Calculated properties

- PdSb₂(111) [Pa3̄] with a Zn(0001) [P6₃/mmc] overlayer: r2SCAN+rVV10 shortest nearest-neighbour distance across the interface 2.50 Å
- HfO₂(100) [Pca2₁] with a TaC(100) [Fm3̄m] overlayer: r2SCAN+rVV10 shortest nearest-neighbour distance across the interface 2.08 Å, interfacial dipole -0.752 eV